bare Ru(0001) surface, reaction TaCl5 → TaCl4* + Cl* at a full inhibitor layer of (dimethylamino)trimethylsilane (bound by SiMe3(NMe2) → SiC5H14N* + ½ H2; 1.9 per nm²), less one molecule per cell,, 1.57 nm² cell / rev-vdW-DF2//r2SCAN+rVV10 (remark: not checked against measurements; an unconfirmed saddle) / ΔETS (vs. separated reactants): -3.48 eV / Ea from the adsorbed state: 0.22 eV / increase in TS energy caused by the inhibitor, relative to the uninhibited surface, each at its best site: -0.14 eV
non-crystalline Si3N4 with 4.3 surface NH2 and 4.3 surface NH per square nanometer, reaction C8H18O3P* + H* → C8H18 + HO3P* at a full inhibitor layer of octylphosphonic acid (bound by OctPO3H2 + NH2* → PC8H18O3* + NH3; 4.3 per nm²), 1.16 nm² cell / transition-state theory on HSE06-D3(BJ)//r2SCAN+rVV10 (remark: r2SCAN+rVV10 missed its lab check on layers' densities and losses; its edge-sharing tetrahedra may be unusually reactive; one patch of a glass that a learned potential made; the slab has a lower form) / Arrhenius parameter Ea for the forward rate constant at 250 °C: 2.93 eV / log10 of the forward rate constant in s⁻¹ at 250 °C: -14.5
amorphous HfO2 surface bearing 6.7 OH groups per nm², trimethylindium adsorbed on a full inhibitor layer of butanethiol (bound by BuSH + OH* → C4H9S* + H2O; 3.3 per nm²), 1.19 nm² cell, gas at 10 Pa / transition-state theory on HSE06-D3(BJ)//r2SCAN+rVV10 (remark: not checked against measurements; one patch of a glass that a learned potential made; with estimated vibrations) / log10 of the equilibrium site occupancy (fraction of sites) by the intact molecule at 250 °C, neglecting reactions: -5.7
bare Cu(111) surface, reaction Hf(NMe2)4 → Hf(NMe2)3* + NMe2* (Hf(NMe2)4 = tetrakis(dimethylamido)hafnium) at a full inhibitor layer of butanoic acid (bound by nPrCOOH → C4H7O2* + ½ H2; 6.1 per nm²), 1.48 nm² cell, gas at 10 Pa / transition-state theory on rev-vdW-DF2//r2SCAN+rVV10 (remark: not checked against measurements; a lower path may exist; a structure isn't fully relaxed; from a constrained structure, not a true saddle; the inhibitors move aside, over an unknown barrier; with estimated vibrations) / log10 of the forward rate constant from the adsorbed state (s⁻¹) at 250 °C: -52.2
amorphous SiO2 surface bearing 4.1 OH groups per nm², reaction C10H23Si* + H2 → C10H24Si + H* at a full inhibitor layer of (dimethylamino)dimethyl(octyl)silane (bound by SiMe2(nOct)(NMe2) + H* → SiC10H23* + C2H7N; 2.8 per nm²), 1.45 nm² cell / optB88-vdW//r2SCAN+rVV10 (remark: r2SCAN+rVV10 missed its lab check on layers' densities and losses; one patch of a glass that a learned potential made; the reference surface relaxed to a lower form; the slab has a lower form) / reaction energy with the products still adsorbed, referenced to the separated reactants: 0.93 eV / reaction energy from the separated reactants to the separated products: 2.49 eV / byproduct desorption energy, E_des: 1.55 eV
amorphous Al2O3 with 7.2 OH per nm², reaction O-H* + WOCl4 → O-WOCl3* + HCl at a full inhibitor layer of aniline (bound by aniline + OH* → C6H6N* + H2O; 4.5 per nm²), less one molecule per cell,, 1.11 nm² cell, gas at 10 Pa / transition-state theory on rev-vdW-DF2//r2SCAN+rVV10 (remark: not checked against measurements; from a constrained structure, not a true saddle; one patch of a glass that a learned potential made; the slab has a lower form; the true top may be higher; with estimated vibrations) / log10 of the forward rate constant from the adsorbed state (s⁻¹) at 400 °C: -2.5
bare W(110) surface, reaction MoO2(acac)2 → C10H13MoO6* + H* (by C-H scission; MoO2(acac)2 = bis(acetylacetonato)dioxomolybdenum) at a full inhibitor layer of acetylacetone (enol) (bound by Hacac → C5H7O2* + ½ H2; 2.7 per nm²), 1.48 nm² cell / rev-vdW-DF2//r2SCAN+rVV10 (remark: not checked against measurements) / ΔETS (vs. separated reactants): 0.75 eV / Ea from the adsorbed state: 1.50 eV / increase in TS energy caused by the inhibitor, relative to the uninhibited surface, each at its best site: 6.17 eV / reaction energy with the products still adsorbed, referenced to the separated reactants: 0.42 eV
clean (100) surface of TiN, reaction Ru(EtCp)(NC4H4) → C11H12NRu* + H* (by C-H scission, on the surface's metal atoms; Ru(EtCp)(NC4H4) = (ethylcyclopentadienyl)(pyrrolyl)ruthenium) at a full inhibitor layer of butanethiol (bound by BuSH → C4H9S* + ½ H2; 5.6 per nm²), 1.78 nm² cell, gas at 10 Pa / transition-state theory on rev-vdW-DF2//r2SCAN+rVV10 (remark: not checked against measurements; a structure isn't fully relaxed; from a constrained structure, not a true saddle; its electronic state is in doubt; the inhibitors move aside, over an unknown barrier; the reference layer relaxed to a lower form; with estimated vibrations) / Arrhenius activation energy at 250 °C, relative to the adsorbed state: 6.30 eV / log10 of the forward rate constant from the adsorbed state (s⁻¹) at 250 °C: -47.6
bare Co(0001) surface, reaction CoCp(CO)2 → Co(CO)2* + C5H5* (CoCp(CO)2 = dicarbonyl(cyclopentadienyl)cobalt) at a full inhibitor layer of acetylacetone (enol) (bound by Hacac → C5H7O2* + ½ H2; 2.7 per nm²), 1.47 nm² cell / r2SCAN+rVV10 (remark: an unconfirmed saddle; the inhibitors move aside, over an unknown barrier) / rTS(Co–C), shortest of 6 reacting contacts: 2.82 Å / largest of 6 reacting Co–C interatomic distances at the saddle point: 4.47 Å / reacting Co–Co distance in the transition state: 2.60 Å
Co native oxide surface model: wurtzite CoO(0001), 5.7 OH/nm², all bridging, tetrakis(dimethylamido)hafnium adsorbed on a full inhibitor layer of butylphosphonic acid (bound by BuPO3H2 → PC4H10O3* + H*; 2.8 per nm²), 1.40 nm² cell / r2SCAN+rVV10 (remark: not checked against measurements) / ΔE_ads for the molecularly adsorbed state (negative = stable): -0.98 eV
bare Mo(110) surface, MoCl5 adsorbed on a full inhibitor layer of iodoethane (bound by EtI → C2H5* + I*; 2.6 per nm²), less one molecule per cell,, 1.54 nm² cell / rev-vdW-DF2//r2SCAN+rVV10 (remark: not checked against measurements; the inhibitors move aside, over an unknown barrier) / ΔE_ads for the molecularly adsorbed state (negative = stable): -4.65 eV